Within HISS, the (100) surface of ZnTa2O6 in Imm2 (11.3 Å film) is found to have an E_vac − E_VBM of 8.5 eV.
Within HSE12s, the (311) face of VIr3 in Pm-3m, #221 (3.4 Å film) is found to have a work function φ of 4.6 eV.